ζ′-Ag2Ga by PBE (remark: doubtful) -> electronic DOS in a window of about ±0.2 eV centered on the Fermi energy 0.298 states/eV per atom
MoB2 (P63/mmc), (11-20) biaxial strain, ε∥ = +4.5%, ε⊥ = 0 by PBE -> electronic DOS in a window of about ±0.2 eV centered on the Fermi energy 0.225 states/eV per atom, strain energy Es 83.06 meV atom⁻¹, half-trace of the in-plane stress tensor (compression negative) 28.33 GPa
Zr2Cr2WRe (C2/m) by WC -> electronic DOS in a window of about ±0.2 eV centered on the Fermi energy 0.597 states/eV per atom
Cu6AlGa (Pmm2), at 5 GPa by LDA -> electronic DOS in a window of about ±0.2 eV centered on the Fermi energy 0.306 states/eV per atom
CeNiSi2 (Cmcm), (001) biaxial strain, ε∥ = -3%, ε⊥ = 0 by PBE -> electronic DOS in a window of about ±0.2 eV centered on the Fermi energy 0.982 states/eV per atom, strain energy Es 30.33 meV atom⁻¹, half-trace of the in-plane stress tensor (compression negative) -10.25 GPa
FeTaS2Te2 (P-6m2) by LDA -> electronic DOS in a window of about ±0.2 eV centered on the Fermi energy 0.999 states/eV per atom, spin polarization near EF -8.79 %, maximum local spin moment 1.027 μ_B
Ba2TiNbO6 (P4/mmm), at 2.5 GPa by PBE -> electronic DOS in a window of about ±0.2 eV centered on the Fermi energy 0.198 states/eV per atom
TiCo (P-6m2) by r2SCAN+rVV10 -> electronic DOS in a window of about ±0.2 eV centered on the Fermi energy 1.234 states/eV per atom, average vF 2.404 10⁵ m/s
Co2Cu (P-3m1) by RPBE -> electronic DOS in a window of about ±0.2 eV centered on the Fermi energy 0.668 states/eV per atom, average vF 4.133 10⁵ m/s, spin polarization near EF -52.44 %, maximum local spin moment 1.730 μ_B
CdCrS2 (R3m) by PBEsol -> electronic DOS in a window of about ±0.2 eV centered on the Fermi energy 0.520 states/eV per atom, average vF 2.768 10⁵ m/s, spin polarization near EF 100 %, maximum local spin moment 3.511 μ_B
PdIrSi (P-62m) by vdW-DF -> electronic DOS in a window of about ±0.2 eV centered on the Fermi energy 0.592 states/eV per atom
NbWS4 (Cm), -2.4% biaxial strain parallel to (100) by r2SCAN+rVV10 -> electronic DOS in a window of about ±0.2 eV centered on the Fermi energy 0.442 states/eV per atom